Computed values

hafnium nitride (HfN) [Fm-3m, #225], in the unit cell of HfC
functional: PBE
density of states within about 0.2 eV of the Fermi level: 0.329 states/eV per atom
mean Fermi velocity: 10.16 10⁵ m/s

Ru2Nb3N5 [R-3m]
functional: PBEsol
density of states within about 0.2 eV of the Fermi level: 0.317 states/eV per atom